First-principles data

When a rearranged form of bare C54-TiSi2(001), after adsorbing 7.7 N per nm² (1.57 nm² cell) is calculated with r2SCAN+rVV10 (remark: a rebuilt layer, which a real surface needn't reach; from a provisional projection), the mean N–Ti bond ICOHP for added N coordinated by 2 Si and 1 Ti atoms is -4.01 eV, the mean Ti–N bond order ICOBI for added N bonded to 2 Si and 1 Ti is 0.70, the mean ICOHP of N–Si pairs for added N bonded to 2 Si and 1 Ti is -8.39 eV and the mean ICOBI(N–Si) bond order, added N bonded to 2 Si and 1 Ti is 0.84.